Q: What does r2SCAN+rVV10 give for a Cl atom (in BCl2; bonded to B; one of 2 alike) of the adsorbed product of the step O-H* + BCl3 → O-BCl2* + HCl on a-SiO2 with OH coverage of 4.1 nm⁻² (coverage 0.69 per nm²) (remark: one small patch, and a learned potential made the glass; the surface is metastable, as it has a lower form; the product may have lower forms)?
A: The Cl-B bond distance is 1.74 angstrom and the height z (z = 0 at the top heavy atom of the adsorbate-free surface) is 1.9 angstrom.

Task: estimate the rev-vdW-DF2//r2SCAN+rVV10 result for the ligand transfer F* + GaCl3 → Cl* + GaFCl2, which hands Cl to a top Ga atom (originally bonded to 3 F and 2 O) on (010) surface of fluorinated β-Ga2O3, 11.6 F atoms/nm² (1.37 nm² cell) (remark: not checked against measurements; the surface is metastable, as it has a lower form).
Answer: pre-reaction adsorption energy, negative for a bound state -1.57 eV and reaction energy before product desorption, relative to the separated reactants -1.13 eV

Q: What does optB88-vdW//r2SCAN+rVV10 give for the reaction Ru(tmm)(CO)2* + H2 → RuH(CO)2(tmm·H)* (and then RuC6H8O2 leaves to the gas) on AlN(0001), with NH2 on three in four of the top Al atoms and NH3 on the rest, carrying the product of Ru(tmm)(CO)3 → Ru(tmm)(CO)2* + CO (1.00 nm² cell) (remark: not checked against measurements; the polar slab has an unscreened field; the precursor's own reaction is doubtful)?
A: The reaction energy from the separated reactants to the adsorbed products, with the surface annealed is -0.54 eV, the ΔE, separated reactants → separated products, annealed surface is 0.19 eV and the product desorption energy is 0.73 eV.

Q: What does RPBE//rev-vdW-DF2 give for HCl adsorbed on Ni/Si-terminated NiSi(111) precovered with 10.4 O per nm² (1.16 nm² cell) (remark: the same calculation in rev-vdW-DF2 missed its lab check on clean surfaces; the surface itself rearranges; the layer rearranges into a lower form than its reference; the layer has a lower arrangement that the search missed; the search may have missed a lower arrangement of the layer; may include a further rebuilding of the surface; it binds differently on the clean surface)?
A: The change in adsorbate binding energy from the clean surface (positive = weakened, negative = strengthened) is 0.21 eV.

Q: What does r2SCAN+rVV10 give for few-layer WS2 (5 layers, AbA BcB AbA BaB AbA stacking order) (sites lettered from the bottom, anions in capitals) (remark: not checked against measurements)?
A: The site-averaged electrostatic potential difference φ_2 − φ_1 (layers indexed bottom to top) is -46.4 mV, the net electron transfer from layer 1 to the overlying layer 2 is 1.67 ×10¹² cm⁻², the site-averaged electrostatic potential difference φ_3 − φ_2 (layers indexed bottom to top) is 54.6 mV, the net electron transfer from layer 2 to the overlying layer 3 is -1.70 ×10¹² cm⁻², the site-averaged electrostatic potential difference φ_4 − φ_3 (layers indexed bottom to top) is -0.6 mV and the net electron transfer from layer 3 to the overlying layer 4 is 0.04 ×10¹² cm⁻².

Q: What does scalar-relativistic LDA give for a neutral N atom interacting with a neutral Ba atom in vacuum (lowest electronic state found, head-on collision, by centre-of-mass energy) (remark: not checked against measurements)?
A: The closest-approach distance at 1 eV is 1.476 angstrom, the closest-approach distance at 3 eV is 1.419 angstrom, the closest-approach distance at 10 eV is 1.297 angstrom, the closest-approach distance at 30 eV is 1.131 angstrom, the closest-approach distance at 100 eV is 0.907 angstrom and the closest-approach distance at 300 eV is 0.676 angstrom.

Q: What does harmonic transition-state theory on rev-vdW-DF2 give for the decomposition of surface-bound SiHCl2 to surface-bound SiHCl and chlorine adatom on Mo(321) (remark: this method missed its lab check on barriers)?
A: The log10(k_1/s⁻¹), forward step, T = 200 °C is 12.3, the log10(k_1/s⁻¹), forward step, T = 300 °C is 12.4, the log10(k_1/s⁻¹), forward step, T = 400 °C is 12.4 and the 300 °C reverse rate constant per site at unit coverages, log10(k/s⁻¹) is 2.8.

Task: estimate the DFT-r2SCAN result for an In atom (bonded to 5 O and 1 H; to 6 O without the defect; 2.16 Å from the defect) at an O vacancy holding one H (charge +1; as H on metal; the missing O was bonded to 1 In, 1 Ga and 1 Zn; nearest metals Zn at 1.9 Å, Ga at 2.0 Å, In at 2.2 Å, Ga at 2.6 Å and Ga at 2.9 Å) in amorphous-phase InGaZnO4 (remark: not checked against measurements; a learned potential made the glass; without the cell's charged background, about 0.2 eV higher per unit of positive charge; with the core hole its sign may differ).
Answer: initial-state In 1s core-level binding energy shift relative to the In average in the defect-free film 0.06 eV and initial-state chemical shift of the In 1s XPS binding energy from the same atom's defect-free value 0.32 eV

Q: What does ωB97X-D3(BJ) give for gaseous GaF3(PMe3)⁺ (doublet, in loosely held pieces, cation of: trifluoro(trimethylphosphine)gallium)?
A: The Hirshfeld charge of the gallium atom is 0.86 e, the lowest Hirshfeld (stockholder) charge at any one fluorine centre is -0.26 e, the most positive F net atomic charge by Hirshfeld partitioning is -0.24 e, the unpaired spin population on gallium from Hirshfeld analysis is 0.02, the minimum Hirshfeld atomic spin population ρ_s(F) is 0.00 and the highest F Hirshfeld spin population is 0.02.

Task: estimate the DD-RSH-CAM result for S on the N site in gallium aluminum nitride (GaAl7N8) (Cm) (an ordered alloy, on the 4b site with 4 Al neighbours at a mean 1.89 Å) (remark: a lower state may be missing; this method missed its lab check).
Answer: highest thermodynamically stable charge state 1 e and lowest charge state that is stable 0.00 e

Q: What does DFT-r2SCAN give for Mn on the Si site in sinoite (Si2N2O) (in its lowest form at each charge) (remark: not checked against measurements)?
A: The Ω_rel for q = -1 with E_F at the valence-band maximum is 10.6 Å3 and the relaxation volume in charge state -1 with the Fermi level at the conduction band minimum is 0.0 Å3.

Task: estimate the optB86b-vdW result for an antiparallel bilayer of BN in Ab Cb stacking (sites lettered from the bottom, anions in capitals) (remark: not checked against measurements).
Answer: interlayer C-mode frequency (rigid-layer approximation) 27.6 cm⁻¹ and layer-breathing mode (LBM) frequency for rigid layers 86.5 cm⁻¹

Q: What does PBE0-D3(BJ)//ωB97X-D3(BJ) give for the gas-phase dissociative ionization e⁻ + TaF(NH2) → TaF⁺ + NH2 + 2 e⁻ (remark: not checked against measurements; a ground state's spin is unsure)?
A: The thermochemical threshold E_th(0 K) is 11.99 eV.

Task: estimate the scalar-relativistic CCSD(T) result for a neutral N atom interacting with a neutral V atom in vacuum (lowest electronic state found, head-on collision, by centre-of-mass energy) (remark: not checked against measurements).
Answer: closest-approach distance at 1000 eV 0.3473 angstrom and closest-approach distance at 3000 eV 0.2142 angstrom

Q: What does rev-vdW-DF2 give for CHCHCH* on the Ni-terminated δ-Ni2Si(100) surface (axes b < a < c)?
A: The adsorbate net charge from Bader charge analysis is -1.11 e, the adsorption-induced work function change at a coverage of one adsorbate per 1.05 nm² is -0.37 eV and the highest unscaled harmonic adsorbate frequency ω_max is 3015 cm⁻¹.

Q: What does r2SCAN+rVV10//rev-vdW-DF2 give for CH3_ad → CH2_ad + H_ad on Ir(111) with a pre-existing CH3 adlayer of density 7.8 nm⁻² (1.03 nm² cell) (remark: the same calculation in rev-vdW-DF2 missed its lab check on clean surfaces' barriers; the layer rearranges into a higher form than its reference, and a lower one may exist; an adsorbed state may be short-lived)?
A: The transition-state energy relative to the separately adsorbed products is 0.34 eV.